Calculated properties

When Ga-substituted polar orthorhombic Hf₀.₅Zr₀.₅O₂ with Ga on 12.5% of cation sites and 3.12% of the O sites vacant to compensate it ((111) epitaxial film, +2% biaxial strain, alloy modeled by one Hf₁₄Zr₁₄Ga₄O₆₂ SQS) is calculated with r2SCAN (remark: not checked against measurements; the polar phase is strongly distorted), the lattice constant a is 5.299 Å, the lattice constant b is 5.048 Å and the lattice constant c is 5.133 Å.
When wurtzite GaN with Ca on 4.17% of the cation sites and Ta on 2.08% of the cation sites (stress-free, one quasi-random Ga45Ca2TaN48 cell) is calculated with HSE06 (remark: not checked against measurements), the lattice constant a is 3.216 Å and the lattice constant c is 5.207 Å.